Computed values

According to SOGGA, Hg$_2$Cd$_3$S$_4$Te (R3m, rhombohedral) (+2.25% (10$\bar{1}$0) biaxial strain) has an elastic strain energy of 5.399 meV per atom and an avg. in-plane stress (+ = tension) of 1.613 GPa.

According to GFN1-xTB (tight binding), bcc Nb (-1% strain applied along the [001] axis) has an elastic strain energy of 0.332 meV per atom and a stress along the uniaxial loading direction (positive for tension) of -0.805 GPa.

At the PET-OMat-S (machine-learned potential) level, Mn$_4$FePtNi$_4$ (P4mm, tetragonal) (+1.6% biaxial strain parallel to (001), zero out-of-plane strain) (remark: doubtful: it relaxed to a cell whose proportions differ from the given one's by over 8%) shows an elastic strain energy of 6.031 meV per atom and an avg. in-plane stress (+ = tension) of 4.732 GPa.

At the SevenNet-l3i5 (machine-learned potential) level, VSn (P6/mmm, hexagonal) (-2% (10$\bar{1}$0) biaxial strain) shows an elastic strain energy of 8.845 meV per atom and an avg. in-plane stress (+ = tension) of -3.611 GPa.

According to r2SCAN+D3(BJ), C$_{18}$H$_{14}$O$_2$Se$_2$ (P$\bar{1}$, triclinic) (+3% (001) biaxial strain) has an elastic strain energy of 0.865 meV per atom and an avg. in-plane stress (+ = tension) of 0.387 GPa.

At the rVV10 level, C14H14N4O6 (P-1) (+1.5% uniaxial strain along [100]) shows an elastic strain energy of 0.068 meV per atom and a stress along the uniaxial loading direction (positive for tension) of 0.160 GPa.

According to r2SCAN, MgZnHg$_2$Te$_4$ (I$\bar{4}$2m, tetragonal) (+3% biaxial strain parallel to (001), zero out-of-plane strain) has an elastic strain energy of 15.66 meV per atom and an avg. in-plane stress (+ = tension) of 2.385 GPa.

According to MACE-MPA-0 (machine-learned potential), Mn$_2$CoGe (P4/mmm, tetragonal) (+1.5% (001) biaxial strain) has an elastic strain energy of 2.200 meV per atom and an avg. in-plane stress (+ = tension) of 1.844 GPa.

At the PBEsol level, Sr$_3$Ca$_3$HfO$_8$ (C2/m, monoclinic) (-1% strain applied along the [001] axis) shows an elastic strain energy of 0.839 meV per atom and a stress along the uniaxial loading direction (positive for tension) of -1.555 GPa.

At the PET-OMat-S (machine-learned potential) level, Na$_4$UO$_5$ (I4/m, tetragonal) (+2.25% strain along the [001] axis, no transverse cell relaxation) shows an elastic strain energy of 3.227 meV per atom and a stress along the uniaxial loading direction (positive for tension) of 3.185 GPa.

At the r2SCAN level, SrMgSn$_2$Se$_4$ (Cmmm, orthorhombic) (+3% (100) biaxial strain) shows an elastic strain energy of 13.68 meV per atom and an avg. in-plane stress (+ = tension) of 2.741 GPa.

At the PBEsol level, Ca$_2$MgRhO$_6$ (R$\bar{3}$, rhombohedral) (-3.6% biaxial strain parallel to (0001), zero out-of-plane strain) (remark: not the ground state; doubtful) shows an elastic strain energy of 37.69 meV per atom and an avg. in-plane stress (+ = tension) of -15.86 GPa.

According to BEEF-vdW, Au$_3$Cu$_2$ (P$\bar{3}$m1, trigonal) (+1.2% strain applied along the [11$\bar{2}$0] axis) (remark: doubtful) has an elastic strain energy of -0.034 meV per atom.

According to HSE06, Mn$_3$Sn$_2$ (Pnma, orthorhombic) (-1.5% (001) biaxial strain) (remark: doubtful) has an elastic strain energy of 3.512 meV per atom and an avg. in-plane stress (+ = tension) of -1.778 GPa.

At the r2SCAN level, RuO$_2$ (P4$_2$/mnm, tetragonal) (+1% biaxial strain parallel to (110), zero out-of-plane strain) (remark: doubtful) shows an elastic strain energy of 4.472 meV per atom.

According to MACE-MPA-0 (machine-learned potential), CaSc$_2$Pt$_3$ (P4/mmm, tetragonal) (-3% strain applied along the [001] axis) has an elastic strain energy of 5.369 meV per atom and a stress along the uniaxial loading direction (positive for tension) of -2.838 GPa.